{"compound": "orthorhombic Ca6CuAu2Bi3", "space_group": "Immm, #71", "method": "vdW-DF3-opt2", "Ca2AuBi–Ca2CuBi mixing energy (Fm-3m endmembers as reference) [meV atom⁻¹]": 0.001}